{"formula": "Ba2LaNbO6", "sg": "Pn-3, cubic", "xc": "r2SCAN+SOC", "valence spin splitting [meV]": 0.00, "valence spin splitting coefficient α [eV Å]": 0.00, "conduction spin splitting [meV]": 0.00, "conduction spin splitting coefficient α [eV Å]": 0.00}
{"formula": "C17H16N2S", "sg": "P-1, triclinic", "xc": "r2SCAN+rVV10", "bulk over shear modulus": 2.10, "longitudinal sound speed [km/s]": 3.99, "transverse sound speed [km/s]": 2.15, "mean sound speed [km/s]": 2.40, "Debye temperature [K]": 335, "minimum lattice thermal conductivity [W/(m K)]": 1.0}
{"formula": "BiInGeO5", "sg": "C2/c, monoclinic", "xc": "r2SCAN+SOC", "r2SCAN gap with the coupling [eV]": 2.82}
{"formula": "Ni5Zn4In", "sg": "P4/mmm, tetragonal", "xc": "DFT-r2SCAN", "reflectance (450 nm) [%]": 32, "reflectance (550 nm) [%]": 51, "reflectance (633 nm) [%]": 57, "reflectance (650 nm) [%]": 58}